DFT results

- wurtzite GaN in P63mc, Si on N's site, net spin 1 μB at charge +2 and 2 μB at charge +1, in a metastable form at charge +1: DFT (r2SCAN) (remark: it has rearranged away from the named sites; one charge is never the lowest (negative U); the same atoms are lower as another defect; this method missed its lab check) transition level above valence band (+2/+1) 1.77 eV, transition level below conduction band (+2/+1) 0.59 eV [measured: GaN (P63mc): defect level below the conduction band 30.4 meV, or 0.0304 eV (for Si, donor, from 1s-2p transition at zero field, magneto-optical absorption), defect level below the conduction band 29 meV (for Si, donor, from zero-field 1s-2p transition energy taken as 3/4 of binding energy, magneto-optical 1s-2p+ absorption)]
- alpha-quartz SiO2 in P3221, Ga on Si's site next to S on O's site, charge -1: DFT (r2SCAN) (remark: such values missed their lab check) initial-state O 1s binding-energy shift from the perfect crystal (one atom 3.2 Å from the defect's centre) -0.80 eV, initial-state Si 2p binding-energy shift from the perfect crystal (one atom 3.4 Å from the defect's centre) -1.29 eV, initial-state O 1s binding-energy shift from the perfect crystal (one atom 3.5 Å from the defect's centre) -0.77 eV, initial-state O 1s binding-energy shift from the perfect crystal (one atom 3.7 Å from the defect's centre) -0.69 eV, initial-state Si 2p binding-energy shift from the perfect crystal (one atom 3.7 Å from the defect's centre) -1.23 eV, initial-state O 1s binding-energy shift from the perfect crystal (one atom 3.8 Å from the defect's centre, the lower in value of 2 sorts there) -0.87 eV
- gas-phase reaction SiHMe(OEt)2 + H2O → SiHMe(OH)(OEt) + EtOH: ωB97M-V//PBE0-D3(BJ) (remark: not checked against measurements; the barrier from the reactants' complex may be much higher) activation enthalpy at 298 K (one step, from separated reactants) 88.8 kJ/mol, Gibbs energy of activation at 298 K and 1 bar (one step, from separated reactants) 139 kJ/mol, Gibbs energy of activation at 500 K and 1 bar (one step, from separated reactants) 173 kJ/mol, Gibbs energy of activation at 700 K and 1 bar (one step, from separated reactants) 207 kJ/mol
- interstitial oxygen in amorphous indium gallium zinc oxide (In:Ga:Zn = 5:1:6), at a site where it rests at charge 0 as a peroxide ion, with O bonded to Zn at 2.15 Å, In at 2.26 Å, Zn at 2.45 Å, and O bonded to Zn at 2.01 Å, In at 2.23 Å, Ga at 2.32 Å: DFT (r2SCAN) (remark: a learned potential made the glass; not checked against measurements, and a related check on crystals missed; one site in one model) transition level above valence band (0/-2) 0.72 eV
- gas-phase ion-pair formation e⁻ + W(CO)4(CNMe) → W(CO)3(CNMe)⁻ + CO⁺ + e⁻, CNMe: methyl isocyanide: ωB97M-V//ωB97X-D3(BJ) (remark: not checked against measurements) thermochemical threshold energy at 0 K 14.60 eV
- adsorbate-free monoclinic HfO<sub>2</sub>(001) surface, ordered monolayer of the thiol C11H24S (R-SH → RS* + H*, R = undecyl, H* on a surface anion), areal density 3.79 nm⁻², 1-molecule supercell: rev-vdW-DF2 (remark: this kind of calculation missed its lab check; such changes were mostly too negative) change in work function on coating (the step in the vacuum level, with no band bending) -1.29 eV
- isolated system of one neutral cobalt atom and one neutral silver atom, CM-frame energies, classical scattering off the repulsive wall of the lowest electronic state found: scalar-relativistic PBE0 (remark: not checked against measurements) momentum-transfer cross section (at 100 eV) 4.13 Å², momentum-transfer cross section (at 300 eV) 2.55 Å², momentum-transfer cross section (at 1000 eV) 1.40 Å², momentum-transfer cross section (at 3000 eV) 0.765 Å²
- amorphous 2:2:1 indium-gallium-zinc oxide, 98 O atoms, non-defective cell, melt-quench realization 7: DFT (r2SCAN) (remark: not checked against measurements; a learned potential made the glass) standard deviation over atoms of the initial-state O 1s shift 0.37 eV, lowest initial-state O 1s binding-energy shift (relative to their mean) -0.79 eV, highest initial-state O 1s binding-energy shift (relative to their mean) 1.21 eV
- a 5-layer stack of MoS2 in AbA BaB AbA BaB AbA stacking, sites lettered from the bottom, anions in capitals: r2SCAN+rVV10 (remark: not checked against measurements) conduction band minimum relative to the vacuum above (at 0.53 of the way from Γ to K) -4.429 eV, share of the conduction band minimum on layer 1 from the bottom 8 %, share of the conduction band minimum on layer 2 from the bottom 25 %, share of the conduction band minimum on layer 3 from the bottom 34 %, share of the conduction band minimum on layer 4 from the bottom 25 %, share of the conduction band minimum on layer 5 from the bottom 8 %
- germanium (100) surface, initially bare with p(2×2) buckled dimers, after adsorption of 3.1 × 10¹⁴ HBr molecules/cm², reaction HBr(g) → HBr(surface, split or whole), 1.28 nm² slab cell: rev-vdW-DF2//r2SCAN+rVV10 (remark: r2SCAN+rVV10 missed its lab check on metals) mean reaction energy (from zero up to this coverage) -1.78 eV, mean reaction energy (from 1.6 per nm² up to this coverage) -1.80 eV
- O(2×1)/Mo(110) with threefold-hollow adsorption at θ_O = 0.5, N atom (bonded to 2 C and Sn; one of 2 alike) of intact adsorbed Sn(NMe2)4, θ = 0.89 nm⁻²: RPBE ΔSCF on r2SCAN+rVV10 geometries (remark: its lab check passed, but had no case like this; the hole is probably overscreened in this small cell) core-level N 1s binding energy (from the Fermi level, calibrated to one measured line) 397.91 eV
- cleavage of the Sn–O bond in the tin-oxo resist model cluster Sn(CH<sub>3</sub>)(OH)<sub>2</sub>-OSn(OH)<sub>2</sub>CH<sub>3</sub> by aqueous HBr, explicit solvation by 3 extra waters, 1 molar etchant in preassociated form, bond from metal to entering group formed first: PBE0-D3(BJ)/SMD//B3LYP-D4 (remark: this method missed its lab check; the change with temperature is unreliable; rough, as its top isn't a saddle; the metal has fewer neighbors than in many solids, so may react far more easily than its film; the metal may hold too few waters; ωB97M-V's barriers on metals are below measured ones; forms with a further bridge, which can be much lower, were left out) log10 of the Eyring rate per bond in s⁻¹ (80 °C, 1 mol/L of preassociated etchant) 6.7